DFT results

We ran r²SCAN on a 2D sheet of Bi2 Ge1 Te4 (uniaxial Δa/a_0 = +2%, with a the shortest lattice vector) and found that its nearest-neighbor distance averaged over all atoms is 3.016 Å, its geometric thickness (center to center of the outermost atoms) is 11.25 Å, its distance from germanium to the closest atom in its first coordination shell is 2.826 Å, its longest center-to-vertex distance in the Ge coordination polyhedron is 2.862 Å and its transverse in-plane strain ε_trans is -0.518 %. When La1 Lu1 O3 [P3m1] (biaxially strained by +1.5% in the (0001) plane) is calculated with GGA-PBE, the atomic volume is 15 A^3/atom. We ran GLLB-SC on Pb3 S2 Se1 [I4/mmm] (biaxially strained by -1% in the (001) plane) and found that its calculated bandgap is 0.7 eV. When B1 Li1 S2 [P3m1] (uniaxially strained by +1% along [0001]) is calculated with HSE06@PBE, the calculated bandgap is 1.7 eV.